First-principles data

1. monoclinic zirconium dioxide, C_O–Mg_Zr pair, charge +1, spin 1/2, on the O site with 3 Zr at a mean 2.09 Å, about C1 symmetry, nucleus: Zr with 7 O at 2.05 to 2.30 Å, 3.0 Å from the atom with the most spin: PBEsol on HSE06 geometries (remark: this charge is never the stable one; the isotropic part is numerically unsure by about 3 MHz; the isotropic part lacks core polarization) isotropic ⁹¹Zr HFCC -26.7 MHz
2. HfZrO4 in Pc, N on O's site next to Si on Hf's site, polar orthorhombic phase, Hf and Zr in alternate (001) planes, charge +2, spin 1/2, on the O site with 2 Hf and 2 Zr at a mean 2.19 Å, about C1 symmetry, nucleus: Zr with 6 O at 2.00 to 2.17 Å and 1 N at 2.39 Å, 2.39 Å from the atom with the most spin: DD-PBE0 on HSE06 geometries (remark: the isotropic part is numerically unsure by about 3 MHz; the isotropic part lacks core polarization) isotropic ⁹¹Zr HFCC 4.59 MHz